Computed values

transition-state theory on HSE06-D3(BJ)//r2SCAN+rVV10 gives the reaction Si2H6(g) → Si2H5* + H* (dissociative adsorption) at the two atoms of one dimer (bare Si and bare Si) on clean silicon-terminated germanium (001) surface, 2×1 (2.56 nm² cell) (remark: r2SCAN+rVV10 missed its lab check on barriers) a log10 of the rate of crossing the barrier in s⁻¹ (from the gas at 1 Torr, per free site, 500 °C) of 4.6, a log10 of the rate constant of crossing the barrier in s⁻¹ (from the adsorbed state, 300 °C) of 9.9, a log10 of the rate constant of crossing the barrier in s⁻¹ (from the adsorbed state, 400 °C) of 10.2 and a log10 of the rate constant of crossing the barrier in s⁻¹ (from the adsorbed state, 500 °C) of 10.4.
transition-state theory on r2SCAN+rVV10 gives the etch step *Ga + *NH2 + HF(g) → *Ga-F + NH3(g) (HF turning NH2 into NH3; once the site has reacted with 2 HF) on bare GaN(10-10) (0.99 nm² cell) (remark: not checked against measurements; the products lie above the transition state) a log10 of the rate of crossing the barrier in s⁻¹ (from the gas at 1 Torr, per free site, 250 °C) of -3.1, a log10 of the rate of crossing the barrier in s⁻¹ (from the gas at 1 Torr, per free site, 600 °C) of -0.6, a log10 of the rate constant of crossing the barrier in s⁻¹ (from the adsorbed state, 25 °C) of -13.8, a log10 of the rate constant of crossing the barrier in s⁻¹ (from the adsorbed state, 250 °C) of -2.1 and a log10 of the rate constant of crossing the barrier in s⁻¹ (from the adsorbed state, 600 °C) of 4.2.
transition-state theory on HSE06-D3(BJ)//r2SCAN+rVV10 predicts that the reaction O-H* + InCp → O-In* + CpH (first ligand exchange) on hydroxyl-terminated β-Ga2O3(010), 5.8 terminal OH and 5.8 bridging OH per nm² (1.37 nm² cell) (remark: r2SCAN+rVV10 missed its lab check on barriers) has a log10 of the rate of crossing the barrier in s⁻¹ (from the gas at 1 Torr, per free site, 100 °C) of 3.4, a log10 of the rate of crossing the barrier in s⁻¹ (from the gas at 1 Torr, per free site, 200 °C) of 3.0, a log10 of the rate of crossing the barrier in s⁻¹ (from the gas at 1 Torr, per free site, 300 °C) of 2.8, a log10 of the rate of crossing the barrier in s⁻¹ (from the gas at 1 Torr, per free site, 400 °C) of 2.7, a log10 of the rate constant of crossing the barrier in s⁻¹ (from the adsorbed state, 100 °C) of 5.9 and a log10 of the rate constant of crossing the barrier in s⁻¹ (from the adsorbed state, 200 °C) of 7.4.
transition-state theory on HSE06-D3(BJ)//r2SCAN+rVV10 predicts that the reaction O-Hf(C5H5)(NMe2)2* + O3 → O-Hf(C5H5)(NMe2)(NMeCH2-OOOH)* (oxidant's insertion; following O-H* + HfCp(NMe2)3 → O-Hf(C5H5)(NMe2)2* + HNMe2; the grafted Hf is bonded to two O of the surface) on hydroxylated monoclinic HfO2(-111) with 2.3×10¹⁴ cm⁻² terminal and 2.3×10¹⁴ cm⁻² bridging OH groups (1.31 nm² cell) (remark: not checked against measurements; a barrierless path may exist; a higher saddle may lie on the way; one determinant describes ozone poorly) has a log10 of the rate of crossing the barrier in s⁻¹ (from the gas at 1 Torr, per free site, 300 °C) of 1.7 and a log10 of the rate of crossing the barrier in s⁻¹ (from the gas at 1 Torr, per free site, 400 °C) of 1.9.
transition-state theory on HSE06-D3(BJ)//r2SCAN+rVV10 predicts that the reaction SiH3CH3(g) → SiH2CH3* + H* (dissociative adsorption) at the two atoms of one dimer (bare Si and bare Si) on clean Si(001)-2×1, with one P atom in the nearest like top site that isn't bonded to the site (2.36 nm² cell) (remark: r2SCAN+rVV10 missed its lab check on barriers) has a log10 of the rate of crossing the barrier in s⁻¹ (from the gas at 1 Torr, per free site, 400 °C) of 4.1, a log10 of the rate of crossing the barrier in s⁻¹ (from the gas at 1 Torr, per free site, 600 °C) of 3.6, a log10 of the rate of crossing the barrier in s⁻¹ (from the gas at 1 Torr, per free site, 800 °C) of 3.3, a log10 of the rate of crossing the barrier in s⁻¹ (from the gas at 1 Torr, per free site, 1000 °C) of 3.2, a log10 of the rate constant of crossing the barrier in s⁻¹ (from the adsorbed state, 400 °C) of 9.5 and a log10 of the rate constant of crossing the barrier in s⁻¹ (from the adsorbed state, 600 °C) of 10.1.
transition-state theory on RPBE//r2SCAN+rVV10 gives the etch step (*O)3SiCl + HCl(g) → (*O)2SiCl2 + *OH (HCl breaking the Si-O back bond) on single-silanol-terminated (101) surface of α-cristobalite SiO2 with a hydroxyl density of 4.9 nm⁻² (1.63 nm² cell) (remark: r2SCAN+rVV10 missed its lab check on barriers) a log10 of the rate of crossing the barrier in s⁻¹ (from the gas at 1 Torr, per free site, 25 °C) of -29.2, a log10 of the rate of crossing the barrier in s⁻¹ (from the gas at 1 Torr, per free site, 250 °C) of -15.8 and a log10 of the rate of crossing the barrier in s⁻¹ (from the gas at 1 Torr, per free site, 600 °C) of -8.6.
transition-state theory on RPBE//r2SCAN+rVV10 gives the reaction O-SnBr3* + H2O → O-SnBr2(OH)* + HBr (co-reactant's ligand exchange; following O-H* + SnBr4 → O-SnBr3* + HBr; the grafted Sn is bonded to two O of the surface) on OH-terminated amorphous InGaZnO4 (6.9 OH/nm²) (1.16 nm² cell) (remark: r2SCAN+rVV10 missed its lab check on barriers; a lower path may exist; one patch of a glass that a learned potential made; the barrier may be largely the molecule's release from another site; the products lie above the transition state; the saddle may be that of another motion) a log10 of the rate of crossing the barrier in s⁻¹ (from the gas at 1 Torr, per free site, 100 °C) of -14.6, a log10 of the rate of crossing the barrier in s⁻¹ (from the gas at 1 Torr, per free site, 200 °C) of -10.9, a log10 of the rate of crossing the barrier in s⁻¹ (from the gas at 1 Torr, per free site, 300 °C) of -8.4, a log10 of the rate of crossing the barrier in s⁻¹ (from the gas at 1 Torr, per free site, 400 °C) of -6.7, a log10 of the rate constant of crossing the barrier in s⁻¹ (from the adsorbed state, 100 °C) of -5.9 and a log10 of the rate constant of crossing the barrier in s⁻¹ (from the adsorbed state, 200 °C) of -1.6.
transition-state theory on HSE06-D3(BJ)//r2SCAN+rVV10 gives the reaction H2O(g) → OH* + H* (dissociative adsorption) at neighbouring atoms of two dimers in one row (bare Si and bare Si) on 2×1 reconstruction of the clean Si(001) surface (2.36 nm² cell) (remark: r2SCAN+rVV10 missed its lab check on barriers; the path was followed in a higher electronic state) a log10 of the rate of crossing the barrier in s⁻¹ (from the gas at 1 Torr, per free site, 600 °C) of 4.8, a log10 of the rate of crossing the barrier in s⁻¹ (from the gas at 1 Torr, per free site, 800 °C) of 4.4, a log10 of the rate of crossing the barrier in s⁻¹ (from the gas at 1 Torr, per free site, 1000 °C) of 4.1, a log10 of the rate constant of crossing the barrier in s⁻¹ (from the adsorbed state, 400 °C) of 10.2, a log10 of the rate constant of crossing the barrier in s⁻¹ (from the adsorbed state, 600 °C) of 10.7 and a log10 of the rate constant of crossing the barrier in s⁻¹ (from the adsorbed state, 800 °C) of 11.0.
transition-state theory on HSE06-D3(BJ)//r2SCAN+rVV10 with a ωB97M-V cluster correction predicts that the reaction SiHCl3(g) → SiHCl2* + Cl* (dissociative adsorption) at the two atoms of one dimer (bare Si and bare Si) on Si(001) 2×1 surface, H-terminated away from the reaction site, with one C atom immediately beneath the site (2.36 nm² cell) (remark: r2SCAN+rVV10 missed its lab check on barriers) has a log10 of the rate of crossing the barrier in s⁻¹ (from the gas at 1 Torr, per free site, 400 °C) of 3.3, a log10 of the rate of crossing the barrier in s⁻¹ (from the gas at 1 Torr, per free site, 600 °C) of 2.9, a log10 of the rate of crossing the barrier in s⁻¹ (from the gas at 1 Torr, per free site, 800 °C) of 2.7, a log10 of the rate of crossing the barrier in s⁻¹ (from the gas at 1 Torr, per free site, 1000 °C) of 2.5, a log10 of the rate constant of crossing the barrier in s⁻¹ (from the adsorbed state, 400 °C) of 10.5 and a log10 of the rate constant of crossing the barrier in s⁻¹ (from the adsorbed state, 600 °C) of 10.8.
transition-state theory on RPBE//r2SCAN+rVV10 predicts that the etch step NF3(g) → F (on 1 W) + NF2 (on 1 W) (NF3 breaking its N-F bond) on clean W(110) slab (1.13 nm² cell) (remark: not checked against measurements) has a log10 of the rate of crossing the barrier in s⁻¹ (from the gas at 1 Torr, per free site, 600 °C) of 0.7.
transition-state theory on ωB97M-V//r2SCAN+rVV10 gives the reaction NH3(g) + CH3* → NH2* + CH4(g) (exchange with a surface group; the molecule's H atom bonds to the surface group's C atom, and the rest of the molecule stays on the surface) at a surface Ga atom on otherwise hydrogen-covered In0.25Ga0.75N(0001) surface (H on three top atoms in four, a neighbouring Ga bears H, 1.11 nm² cell) (remark: not checked against measurements; one random arrangement of the alloy) a log10 of the rate of crossing the barrier in s⁻¹ (from the gas at 1 Torr, per free site, 700 °C) of 2.7, a log10 of the rate of crossing the barrier in s⁻¹ (from the gas at 1 Torr, per free site, 900 °C) of 2.7, a log10 of the rate of crossing the barrier in s⁻¹ (from the gas at 1 Torr, per free site, 1100 °C) of 2.7, a log10 of the rate constant of crossing the barrier in s⁻¹ (from the adsorbed state, 700 °C) of 4.7, a log10 of the rate constant of crossing the barrier in s⁻¹ (from the adsorbed state, 900 °C) of 6.1 and a log10 of the rate constant of crossing the barrier in s⁻¹ (from the adsorbed state, 1100 °C) of 7.1.
transition-state theory on rev-vdW-DF2//r2SCAN+rVV10 predicts that the reaction HfCl4 → HfCl3* + Cl* (dissociative adsorption) on adsorbate-free GaAs(110) (1.35 nm² cell) (remark: r2SCAN+rVV10 missed its lab check on barriers) has a log10 of the rate of crossing the barrier in s⁻¹ (from the gas at 1 Torr, per free site, 300 °C) of 4.2, a log10 of the rate of crossing the barrier in s⁻¹ (from the gas at 1 Torr, per free site, 400 °C) of 3.8, a log10 of the rate constant of crossing the barrier in s⁻¹ (from the adsorbed state, 100 °C) of 6.9, a log10 of the rate constant of crossing the barrier in s⁻¹ (from the adsorbed state, 200 °C) of 8.1, a log10 of the rate constant of crossing the barrier in s⁻¹ (from the adsorbed state, 300 °C) of 8.9 and a log10 of the rate constant of crossing the barrier in s⁻¹ (from the adsorbed state, 400 °C) of 9.5.
transition-state theory on rev-vdW-DF2//r2SCAN+rVV10 gives the etch step (*Ge)2(*GeH)GeF + H2O(g) → (*Ge)(*GeH)GeF(OH) + *GeH (H2O breaking the Ge-Ge back bond) on H-terminated Ge(100)-(2×1) (one H per dimer atom) (1.28 nm² cell) (remark: r2SCAN+rVV10 missed its lab check on barriers) a log10 of the rate of crossing the barrier in s⁻¹ (from the gas at 1 Torr, per free site, 25 °C) of -16.1, a log10 of the rate of crossing the barrier in s⁻¹ (from the gas at 1 Torr, per free site, 250 °C) of -8.3, a log10 of the rate of crossing the barrier in s⁻¹ (from the gas at 1 Torr, per free site, 600 °C) of -3.9, a log10 of the rate constant of crossing the barrier in s⁻¹ (from the adsorbed state, 25 °C) of -13.3, a log10 of the rate constant of crossing the barrier in s⁻¹ (from the adsorbed state, 250 °C) of -2.9 and a log10 of the rate constant of crossing the barrier in s⁻¹ (from the adsorbed state, 600 °C) of 2.6.
transition-state theory on RPBE//r2SCAN+rVV10 predicts that the reaction SiHCl3(g) → SiHCl2* + Cl* (dissociative adsorption; SiHCl2 goes to the Si atom and Cl to the Ga atom) at the two atoms of one dimer (bare Si and bare Ga) on otherwise H-passivated Si(001)-2×1 surface (2.36 nm² cell) (remark: r2SCAN+rVV10 missed its lab check on barriers) has a log10 of the rate of crossing the barrier in s⁻¹ (from the gas at 1 Torr, per free site, 400 °C) of -4.7, a log10 of the rate of crossing the barrier in s⁻¹ (from the gas at 1 Torr, per free site, 600 °C) of -3.2, a log10 of the rate of crossing the barrier in s⁻¹ (from the gas at 1 Torr, per free site, 800 °C) of -2.3 and a log10 of the rate of crossing the barrier in s⁻¹ (from the gas at 1 Torr, per free site, 1000 °C) of -1.6.
transition-state theory on r2SCAN+rVV10 predicts that the reaction N-SiH3* + NH2 → N-SiH2* + NH3 (hydrogen abstraction by a radical; following N-H* + SiH3(NiPr2) → N-SiH3* + HNiPr2; the grafted Si is bonded to one NH of the surface) on β-Si3N4(0001) with 6.0 NH2 and 6.0 NH per nm² (1.50 nm² cell) (remark: not checked against measurements) has a log10 of the rate of crossing the barrier in s⁻¹ (from the gas at 1 Torr, per free site, 100 °C) of 4.5, a log10 of the rate of crossing the barrier in s⁻¹ (from the gas at 1 Torr, per free site, 200 °C) of 4.2, a log10 of the rate of crossing the barrier in s⁻¹ (from the gas at 1 Torr, per free site, 300 °C) of 4.1 and a log10 of the rate of crossing the barrier in s⁻¹ (from the gas at 1 Torr, per free site, 400 °C) of 4.0.
transition-state theory on HSE06-D3(BJ)//r2SCAN+rVV10 predicts that the etch step (*NH)2(*O)Si(OH) + HF(g) → (*NH)(*O)SiF(OH) + *NH2 (HF breaking the Si-N back bond, with a neighbouring group of the surface as the proton's relay) on amorphous Si2N2O with NH2, OH and NH surface densities of 1.7, 3.4 and 3.4 nm⁻², respectively (at the Si that starts bonded to O at 1.62, O at 1.66, N at 1.70 and N at 1.73 Å, whose 1.70 Å bond breaks, 1.18 nm² cell) (remark: r2SCAN+rVV10 missed its lab check on barriers; a higher saddle may lie on the way; its edge-sharing tetrahedra may be unusually reactive; one patch of a glass that a learned potential made; one site of one small amorphous model; the surface is metastable, as it has a lower form) has a log10 of the rate of crossing the barrier in s⁻¹ (from the gas at 1 Torr, per free site, 250 °C) of -5.6, a log10 of the rate of crossing the barrier in s⁻¹ (from the gas at 1 Torr, per free site, 600 °C) of -2.4, a log10 of the rate constant of crossing the barrier in s⁻¹ (from the adsorbed state, 25 °C) of -14.6, a log10 of the rate constant of crossing the barrier in s⁻¹ (from the adsorbed state, 250 °C) of -3.0 and a log10 of the rate constant of crossing the barrier in s⁻¹ (from the adsorbed state, 600 °C) of 3.1.
transition-state theory on RPBE//r2SCAN+rVV10 gives the reaction AsH3(g) → AsH2* + H* (dissociative adsorption; AsH2 goes to the Ga atom and H to the As atom) at two bonded surface atoms (bare Ga and bare As) on clean Al0.5Ga0.5As(110) (1.36 nm² cell) (remark: r2SCAN+rVV10 missed its lab check on barriers; one random arrangement of the alloy) a log10 of the rate of crossing the barrier in s⁻¹ (from the gas at 1 Torr, per free site, 400 °C) of -6.1, a log10 of the rate of crossing the barrier in s⁻¹ (from the gas at 1 Torr, per free site, 550 °C) of -4.5 and a log10 of the rate of crossing the barrier in s⁻¹ (from the gas at 1 Torr, per free site, 700 °C) of -3.3.
transition-state theory on HSE06-D3(BJ)//r2SCAN+rVV10 gives the reaction SiH3CH3(g) → SiH2CH3* + H* (dissociative adsorption; SiH2CH3 goes to the Sb atom and H to the Si atom) at the two atoms of one dimer (bare Si and bare Sb) on 2×1 reconstruction of the clean Si(001) surface (2.36 nm² cell) (remark: r2SCAN+rVV10 missed its lab check on barriers; its electronic state is in doubt) a log10 of the rate of crossing the barrier in s⁻¹ (from the gas at 1 Torr, per free site, 400 °C) of -0.3, a log10 of the rate of crossing the barrier in s⁻¹ (from the gas at 1 Torr, per free site, 600 °C) of 0.3, a log10 of the rate of crossing the barrier in s⁻¹ (from the gas at 1 Torr, per free site, 800 °C) of 0.7, a log10 of the rate of crossing the barrier in s⁻¹ (from the gas at 1 Torr, per free site, 1000 °C) of 1.0, a log10 of the rate constant of crossing the barrier in s⁻¹ (from the adsorbed state, 400 °C) of 6.9 and a log10 of the rate constant of crossing the barrier in s⁻¹ (from the adsorbed state, 600 °C) of 8.1.
transition-state theory on RPBE//r2SCAN+rVV10 predicts that the reaction O-Zr(NEtMe)3* + H2O → O-Zr(NEtMe)2(OH)* + HNEtMe (co-reactant's ligand exchange; following O-H* + Zr(NEtMe)4 → O-Zr(NEtMe)3* + HNEtMe; the grafted Zr is bonded to two O of the surface) on hydroxylated m-ZrO2(-111), OH_br density = 4.5 nm⁻² (br = bridging) (1.33 nm² cell) (remark: r2SCAN+rVV10 missed its lab check on barriers; the barrier may be largely the molecule's release from another site) has a log10 of the rate of crossing the barrier in s⁻¹ (from the gas at 1 Torr, per free site, 200 °C) of -0.8, a log10 of the rate of crossing the barrier in s⁻¹ (from the gas at 1 Torr, per free site, 300 °C) of -0.4, a log10 of the rate of crossing the barrier in s⁻¹ (from the gas at 1 Torr, per free site, 400 °C) of -0.1, a log10 of the rate constant of crossing the barrier in s⁻¹ (from the adsorbed state, 100 °C) of 5.1, a log10 of the rate constant of crossing the barrier in s⁻¹ (from the adsorbed state, 200 °C) of 6.7 and a log10 of the rate constant of crossing the barrier in s⁻¹ (from the adsorbed state, 300 °C) of 7.8.